{"formula": "In3GaP2Sb2", "sg": "Fmm2", "xc": "DFT (r2SCAN)", "remark": "doubtful: it includes the strain energy of another functional's geometry", "ΔH_mix relative to In2PSb (P-4m2) and Ga2PSb (P-4m2) [meV/atom]": 7.896}
{"formula": "Ga1 In1 P1 Sb1", "sg": "Pmm2, no. 25", "xc": "DFT (PBEsol)", "ΔH_mix relative to In2PSb (P-4m2) and Ga2PSb (P-4m2) [meV/atom]": 17.73}